Computed values

BiCuO2 (space group C2/m) by r2SCAN => stiffness matrix element C11 128 GPa, stiffness matrix element C12 34.0 GPa, stiffness matrix element C13 33.5 GPa, stiffness matrix element C22 107 GPa, stiffness matrix element C23 33.2 GPa, stiffness matrix element C33 64.3 GPa
Ba2Sn2Bi (space group Cmmm) by r2SCAN+rVV10 => stiffness matrix element C44 9.9 GPa, stiffness matrix element C55 29.5 GPa, stiffness matrix element C66 9.1 GPa
Sc6GeAs2S3 (space group C2/m) by r2SCAN => stiffness matrix element C44 85.1 GPa, stiffness matrix element C55 56.5 GPa, stiffness matrix element C66 55.5 GPa, stiffness matrix element C15 13.9 GPa, stiffness matrix element C25 -7.0 GPa, stiffness matrix element C35 -6.1 GPa
Y8Ag2Ga (space group C2/m) by r2SCAN => stiffness matrix element C44 36.7 GPa, stiffness matrix element C55 14.1 GPa, stiffness matrix element C66 32.2 GPa, stiffness matrix element C15 -1.0 GPa, stiffness matrix element C25 -2.2 GPa, stiffness matrix element C35 -1.5 GPa
ordered Mg0.25Zn0.75S (space group Pm) by r2SCAN => stiffness matrix element C44 28.5 GPa, stiffness matrix element C55 25.7 GPa, stiffness matrix element C66 25.3 GPa, stiffness matrix element C15 0.0 GPa, stiffness matrix element C25 0.3 GPa, stiffness matrix element C35 -0.3 GPa
PdIn8Sn2 (space group C2/m) by r2SCAN => stiffness matrix element C11 56.4 GPa, stiffness matrix element C12 33.9 GPa, stiffness matrix element C13 44.6 GPa, stiffness matrix element C22 60.5 GPa, stiffness matrix element C23 39.4 GPa, stiffness matrix element C33 61.8 GPa
HfRhZnAl (space group F-43m) by r2SCAN => stiffness matrix element C11 182 GPa, stiffness matrix element C12 153 GPa, stiffness matrix element C44 73.9 GPa
Mg8B5N10I (space group Imma) by r2SCAN => stiffness matrix element C11 200 GPa, stiffness matrix element C12 55.0 GPa, stiffness matrix element C13 59.2 GPa, stiffness matrix element C22 108 GPa, stiffness matrix element C23 46.2 GPa, stiffness matrix element C33 129 GPa
Al2O3 (space group Pbcn) by r2SCAN => stiffness matrix element C11 441 GPa, stiffness matrix element C12 164 GPa, stiffness matrix element C13 159 GPa, stiffness matrix element C22 516 GPa, stiffness matrix element C23 97.8 GPa, stiffness matrix element C33 507 GPa
Mn2S3 (space group R-3) by r2SCAN => stiffness matrix element C11 112 GPa, stiffness matrix element C12 37.6 GPa, stiffness matrix element C13 24.4 GPa, stiffness matrix element C33 71.0 GPa, stiffness matrix element C44 23.2 GPa, stiffness matrix element C14 2.0 GPa
inverse perovskite Sc3AlN by r2SCAN => stiffness matrix element C11 240 GPa, stiffness matrix element C12 53.9 GPa, stiffness matrix element C44 94.1 GPa
HfZrP2 (space group P-3m1) by r2SCAN => stiffness matrix element C11 225 GPa, stiffness matrix element C12 98.0 GPa, stiffness matrix element C13 103 GPa, stiffness matrix element C33 267 GPa, stiffness matrix element C44 131 GPa, stiffness matrix element C14 0.3 GPa
In4SnSe8 (space group R3m) by r2SCAN+rVV10 => stiffness matrix element C11 78.0 GPa, stiffness matrix element C12 35.3 GPa, stiffness matrix element C13 28.5 GPa, stiffness matrix element C33 90.6 GPa, stiffness matrix element C44 14.3 GPa, stiffness matrix element C14 10.9 GPa
Bi2ZnCrO6 (space group Cm) by r2SCAN+U => stiffness matrix element C46 -1.8 GPa
ThCoGa4 (space group Cmcm) by r2SCAN => stiffness matrix element C11 193 GPa, stiffness matrix element C12 55.3 GPa, stiffness matrix element C13 96.1 GPa, stiffness matrix element C22 187 GPa, stiffness matrix element C23 62.9 GPa, stiffness matrix element C33 174 GPa
Ni8Ir2Zn (space group C2/m) by r2SCAN => stiffness matrix element C46 2.6 GPa